DFT (LDA) run on (100) Ni2GeSi surface in P2_1, No. 4, 4.6 Å thick (remark: doubtful: it includes the strain energy of another functional's geometry) finished: surface energy = 1.0 J/m2
DFT (PBE) run on (010) α-vanadium pentoxide surface, 5.8 Å thick (remark: doubtful: it includes the strain energy of another functional's geometry) finished: surface energy = 0.4 J/m2
DFT (PBE) run on (010) CuAl3 surface in C2/m, No. 12, 6.9 Å thick (remark: doubtful: it includes the strain energy of another functional's geometry) finished: surface energy = 1.0 J/m2
PBE+D3(BJ) run on SrCa2F6 in I4/mmm, (100) surface, 7.8 Å film (remark: doubtful: it includes the strain energy of another functional's geometry) finished: surface energy = 0.7 J/m2
r2SCAN+rVV10 run on (100) rutile titanium dioxide surface, 11.6 Å thick (remark: doubtful: it includes the strain energy of another functional's geometry) finished: surface energy = 1.2 J/m2; vs experimental value: TiO2 (rutile, P42/mnm): mean surface energy 2.2 J/m² (surface enthalpy)
DFT (PBE) run on (110) ferroelectric sodium nitrite surface, 6.1 Å thick finished: surface energy = 0.1 J/m2
MACE-MPA-0 (machine-learned potential) run on (001) Ni3GeSi2 surface in Pmmn, No. 59, 9.5 Å thick finished: surface energy = 1.6 J/m2
DFT (LDA) run on (010) cementite-type Pd3P surface, 3.7 Å thick (remark: doubtful: it includes the strain energy of another functional's geometry) finished: surface energy = 1.9 J/m2